Computed values

crystal & case & method & remark & reaction energy (electronic) [eV] & thermodynamic driving force as ΔG of reaction at 200 °C, each gas at 1 bar [eV] & thermodynamic driving force as ΔG of reaction at 300 °C, each gas at 1 bar [eV] & thermodynamic driving force as ΔG of reaction at 400 °C, each gas at 1 bar [eV] \\
\hline
Ni(CH$_2$CHCH$_2$)$_2$(g) + 3 N$_2$H$_4$(g) → Ni(s) + 6 HCN(g) + 8 H$_2$(g) & - & optB88-vdW//rev-vdW-DF2 & this method missed its lab check, putting depositions too far uphill & 5.67 & -2.84 & -4.19 & -5.56 \\
reaction WOCl4(g) + 3 SiH3N(CH3)2(g) → WSi2(s) + SiCl4(g) + 2 CH3NCH2(g) + HCN(g) + CO(g) + 8 H2(g) & - & rev-vdW-DF2 & this method missed its lab check, putting depositions too far uphill & 4.13 & -2.25 & -3.33 & -4.43 \\
reaction 2 NiCp2(g) + 3/2 [AlCl3]2(g) + 13/2 H2(g) → Ni2Al3(s) + 4 CpH(g) + 9 HCl(g) & - & RPBE//rev-vdW-DF2 & this method missed its lab check, putting depositions too far uphill & 5.16 & 3.07 & 2.59 & 2.13 \\
the reaction WBr5(g) + 5/4 SiH4(g) → W(s) + 5/4 SiBr4(g) + 5/2 H2(g) & - & rev-vdW-DF2 & this method missed its lab check, putting depositions too far uphill & -2.83 & -3.55 & -3.68 & -3.81 \\
reaction ZrCl4(g) + Si2Cl6(g) + 5 H2(g) → ZrSi2(s) + 10 HCl(g) & - & rev-vdW-DF2 & this method missed its lab check, putting depositions too far uphill & 7.81 & 5.72 & 5.29 & 4.87 \\
the reaction 2 Ni(iPr-amd)2(g) + SiHCl3(g) + 7 H2(g) → Ni2Si(s) + 4 CH3CH(CH3)NCHCH3(g) + 6 C2H4(g) + 3 HCl(g) + 4 NH3(g) & iPr-amd: N,N'-diisopropylacetamidinate & optB88-vdW//rev-vdW-DF2 & this method missed its lab check, putting depositions too far uphill & 3.35 & -2.97 & -4.33 & -5.65 \\
the reaction Cu(dmap)2(g) + [AlI3]2(g) + 3 H2(g) → CuAl2(s) + Hdmap(g) + CH3N(CH3)CH2C(CH3)O(g) + 6 HI(g) & Hdmap: 1-dimethylamino-2-propanol, dmap: 1-dimethylamino-2-propoxide & RPBE//rev-vdW-DF2 & this method missed its lab check, putting depositions too far uphill & 4.44 & 1.66 & 1.14 & 0.62 \\
reaction ScCp2Cl(g) + 5 Al(CH3)3(g) + 1/2 H2(g) → Al3Sc(s) + AlCp(g) + AlCl(g) + CpH(g) + 15 CH3(g) & - & rev-vdW-DF2 & this method missed its lab check, putting depositions too far uphill & 30.39 & 21.76 & 20.23 & 18.73 \\
reaction 5 Ti(N(CH3)2)2Cl2(g) + 19 SiH2Cl2(g) → Ti5Si3(s) + 16 SiHCl3(g) + 10 CH3NCH2(g) + 16 H2(g) & - & RPBE//rev-vdW-DF2 & this method missed its lab check, putting depositions too far uphill & 14.76 & 2.72 & 0.67 & -1.41 \\
the reaction 5 Mo(CO)6(g) + 3 SiH4(g) → Mo5Si3(s) + 30 CO(g) + 6 H2(g) & - & optB88-vdW//rev-vdW-DF2 & this method missed its lab check, putting depositions too far uphill & 22.32 & 2.00 & -1.86 & -5.67 \\
reaction 3 Al(C2H5)3(g) + 1/2 [NiCl2]2(g) → NiAl(s) + 2 Al(C2H5)2Cl(g) + 5/2 C2H4(g) + 5/2 C2H6(g) & - & rev-vdW-DF2 & this method missed its lab check, putting depositions too far uphill & -4.29 & -6.29 & -6.68 & -7.06 \\
the reaction Ru(cymene)(chd)(g) + 23/2 O3(g) → Ru(s) + 16 CO2(g) + 17/2 H2(g) + 5/2 H2O(g) & chd: 1,3-cyclohexadiene, cymene: p-cymene & optB88-vdW//rev-vdW-DF2 & this method missed its lab check, putting depositions too far uphill & -83.85 & -93.93 & -95.81 & -97.69 \\
the reaction Co(acac)2(g) + 2 SiH3N(CH3)2(g) → CoSi2(s) + 6/5 CH2CCCCH2(g) + 2 CH3NCH2(g) + 4 CO(g) + 43/5 H2(g) & acac: acetylacetonate & RPBE//rev-vdW-DF2 & this method missed its lab check, putting depositions too far uphill & 10.24 & -0.05 & -1.81 & -3.58 \\
the reaction 3 Hf(N(CH3)2)3Cp(g) + 3 N2H4(g) → Hf3N4(s) + 3 CpH(g) + 9/2 C2H4(g) + 9 HCN(g) + 15 H2(g) + 2 NH3(g) & - & rev-vdW-DF2 & this method missed its lab check, putting depositions too far uphill & 15.88 & -6.59 & -10.35 & -14.13 \\
reaction 2 Co(s) + SiH(CH3)3(g) → Co2Si(s) + 1/2 C(s) + 5/2 CH4(g) & - & RPBE//rev-vdW-DF2 & not checked against measurements & -1.54 & -2.24 & -2.39 & -2.53 \\
reaction TiCpCl3(g) + 7/6 Si3H8(g) → TiSi2(s) + 3/2 SiCl2(g) + 5/2 C2H4(g) + 13/6 H2(g) & - & rev-vdW-DF2 & this method missed its lab check, putting depositions too far uphill & 2.18 & -0.20 & -0.70 & -1.20 \\